First-principles data

formula	symmetry	theory	remark	result
CuS$_{2}$Sm	P2$_{1}$/c	r2SCAN	-	highest phonon frequency 320 cm-1; highest longitudinal phonon frequency at gamma 320 cm-1; mean phonon frequency 178 cm-1; Debye temperature of the mean phonon frequency 341 K; widest phonon gap 15 cm-1; zero point energy 33.0 meV/atom
ordered Ge$_{0.125}$Si$_{0.875}$	P$\bar{4}$3m	r2SCAN	-	highest phonon frequency 507 cm-1; mean phonon frequency 318 cm-1; Debye temperature of the mean phonon frequency 611 K; widest phonon gap 0 cm-1; zero point energy 59.2 meV/atom; isochoric specific heat at 298 K 0.598 J/(g K)
Hf$_{2}$Zn	I4/mmm	r2SCAN	-	highest phonon frequency 181 cm-1; mean phonon frequency 122 cm-1; Debye temperature of the mean phonon frequency 233 K; widest phonon gap 0 cm-1; zero point energy 22.6 meV/atom; isochoric specific heat at 298 K 0.172 J/(g K)
GeHfSe	P4/nmm	r2SCAN	may be too low, without LO-TO splitting	highest phonon frequency 245 cm-1